Calculated properties

Formula; Space group; System; Functional; Remark; Result
L12 TaCo3; No. 221; [111] axis strained uniaxially by -3%; r²SCAN; -; "average DOS within approximately ±0.2 eV of the Fermi level 0.711 states/eV per atom; average Fermi velocity 2.980 10⁵ m/s; uniaxial stress (tension positive) -14.69 GPa"
monoclinic Zr-Ti-Fe compound ZrTiFe7; No. 8; -; r²SCAN; doubtful; "average DOS within approximately ±0.2 eV of the Fermi level 0.636 states/eV per atom; spin polarization P close to the Fermi level -33.98 %; largest local magnetic moment (spin contribution) 2.509 μB"
trigonal HfSnS2Te2; No. 164; (0001) biaxial strain, ε = +1%; r2SCAN+rVV10; -; average DOS within approximately ±0.2 eV of the Fermi level 0.161 states/eV per atom
rhombohedral AgTlO2 (silver thallium oxide); No. 166; (11-20) biaxial strain, ε = +3.6%; SCAN+rVV10; -; "average DOS within approximately ±0.2 eV of the Fermi level 0.198 states/eV per atom; average Fermi velocity 2.336 10⁵ m/s"
rhombohedral Ir-Ag-Cu-Al compound Ir2AgCu3Al2; No. 160; (0001) biaxial strain, ε = +1%; GGA-PBEsol; -; "average DOS within approximately ±0.2 eV of the Fermi level 0.441 states/eV per atom; energy difference ΔE with respect to the unstrained lattice 2.969 meV per atom; direction-averaged in-plane stress σ_ip (positive for tension) 3.789 GPa"
orthorhombic Ta-W compound TaW7; No. 71; -; HSE06; -; average DOS within approximately ±0.2 eV of the Fermi level 0.260 states/eV per atom
tetragonal Ca2Au4GaGe3 (calcium gold gallium germanide); No. 115; -; TPSS; -; average DOS within approximately ±0.2 eV of the Fermi level 0.410 states/eV per atom
hexagonal InAl2C (indium aluminum carbide); No. 194; -; r2SCAN+rVV10; -; average DOS within approximately ±0.2 eV of the Fermi level 0.118 states/eV per atom
monoclinic Ca-Al-Ga compound Ca2Al3Ga5; No. 6; -; LDA; -; average DOS within approximately ±0.2 eV of the Fermi level 0.210 states/eV per atom
orthorhombic WTaTe4 (tungsten tantalum telluride); No. 35; -; HSE06; -; average DOS within approximately ±0.2 eV of the Fermi level 0.313 states/eV per atom
hexagonal BaCo2Ge (barium cobalt germanide); No. 194; -; GGA-PBEsol; -; "average DOS within approximately ±0.2 eV of the Fermi level 1.304 states/eV per atom; spin polarization P close to the Fermi level -38.17 %; largest local magnetic moment (spin contribution) 1.239 μB"
tetragonal Nb-Pd compound Nb5Pd; No. 123; -; r²SCAN; -; average DOS within approximately ±0.2 eV of the Fermi level 1.014 states/eV per atom
cubic Pd-Cd compound Pd7Cd; No. 225; -; WC; doubtful; average DOS within approximately ±0.2 eV of the Fermi level 1.573 states/eV per atom
MnPt6In; P4/mmm; -; MS-B86bl; -; "average DOS within approximately ±0.2 eV of the Fermi level 0.772 states/eV per atom; spin polarization P close to the Fermi level 16.74 %; largest local magnetic moment (spin contribution) 3.915 μB"
TiSe2; P63mc; -; LDA; -; average DOS within approximately ±0.2 eV of the Fermi level 0.359 states/eV per atom
Sc2C; P-3m1; -; HISS; -; "average DOS within approximately ±0.2 eV of the Fermi level 0.455 states/eV per atom; average Fermi velocity 2.934 10⁵ m/s"